Crystal  Symmetry  Method  Result
TiCrSi  No. 189  r²SCAN  magnetic polarization J 0.36 T; spin polarization P at the Fermi energy -60 %
Eu2GeO4(CO3)  No. 2  r²SCAN  magnetic polarization J 1.01 T
KAg2CuCl6  No. 1  r²SCAN+U+rVV10  magnetic polarization J 0.046 T; spin polarization P at the Fermi energy 5 %
Ni2RhPt  P4/mmm  r²SCAN  magnetic polarization J 0.71 T; spin polarization P at the Fermi energy -64 %